Calculated properties

Within PBE0@PBE, Ga2Al3BN6 (Cm) is found to have a computed bandgap energy of 5.1 eV.

Within PBE, NiAl₂ intermetallic (C2/m) (-2.25% (001) biaxial strain, out-of-plane dimension fixed) is found to have a density of states N(E) averaged over approximately EF ± 0.2 eV of 0.332 states/eV per atom.

2H-SiGe (+1.2% biaxial strain parallel to (112̄0)) was studied in PET-OMAD-S (machine-learned potential), where its strain energy equals 3.288 meV/atom and its average in-plane stress (tensile positive) equals 2.001 GPa.

AgGaSeTe (P4mm) was studied in PET-OMat-S (machine-learned potential), where its formation energy per atom equals 0.1 eV atom⁻¹.

SnCdS2 (P4/mmm) (+3% uniaxial strain along [100]) was studied in PET-OMAD-S (machine-learned potential), where its min. optical phonon freq. at Γ (imag. as negative) equals 47.00 cm-1.

indium nitride (InN) (+3% biaxial strain parallel to (0001)) was studied in LDA (remark: doubtful: it includes the strain energy of another functional's geometry), where its strain energy equals 25.42 meV/atom.

Within PBE, Ag5PS4Cl2 (Amm2) (+1.6% biaxial strain in the (010) plane, other dimensions held) (remark: without LO-TO splitting) is found to have a maximum zone-center phonon frequency (no LO-TO splitting) of 474 cm-1.

InGaAsSb (Pmm2) was studied in PBE, where its a equals 4.369 Å, its lattice parameter b equals 4.384 Å, its unit cell dimension c equals 12.45 Å, its theoretical density equals 5.309 g/cm^3 and its mean NN distance equals 2.657 Å.

Ce₃Ga intermetallic (Pm3̄m) (external pressure of 1.5 GPa) was studied in LDA, where its density of states N(E) averaged over approximately EF ± 0.2 eV equals 2.932 states/eV per atom and its average Fermi velocity equals 1.541 10⁵ m/s.

Within r2SCAN+SOC, double perovskite Ba₂CaTeO₆ (external pressure of 6 GPa) is found to have an atomic volume of 14 Å³/atom.

LiZnC12 (P6/mmm) was studied in GFN1-xTB (tight binding), where its density of states N(E) averaged over approximately EF ± 0.4 eV equals 0.105 states/eV per atom, its arithmetic mean of the Voigt and Reuss shear moduli equals 70.63 GPa, its Hill Young's modulus EH equals 176.5 GPa, its C11 equals 706.3 GPa, its C12 equals 192.9 GPa and its C13 equals 3.72 GPa.

SnCd₂Se₂Te (P3m1) (external pressure of 3 GPa) was studied in r2SCAN, where its density of states N(E) averaged over approximately EF ± 0.2 eV equals 0.124 states/eV per atom.